First-principles data

Crystal; Symmetry; Case; Method; Result
rutile PdO2 (001) surface; -; terminated by half a plane of PdO2 over PdO2; r²SCAN; "displacement of surface palladium atoms away from the middle of the slab -0.10 Å; displacement of surface oxygen atoms away from the middle of the slab -0.02 Å"
Sc3Rh4Zn; R-3m; (11-20) surface, ending in Sc3Rh4Zn over Sc3Rh4Zn; r²SCAN; "displacement of surface scandium atoms away from the middle of the slab 0.04 Å; displacement of surface rhodium atoms away from the middle of the slab -0.14 Å; displacement of surface zinc atoms away from the middle of the slab -0.01 Å"
orthorhombic Ge2SeS (010) surface; Pmc21; terminated by Ge over S; r2SCAN+rVV10; displacement of surface germanium atoms away from the middle of the slab -0.51 Å
triclinic Na2H4Te2O7 (101) surface; P-1; terminated by TeO over O; r²SCAN; "displacement of surface oxygen atoms away from the middle of the slab -0.25 Å; displacement of surface tellurium atoms away from the middle of the slab -0.12 Å"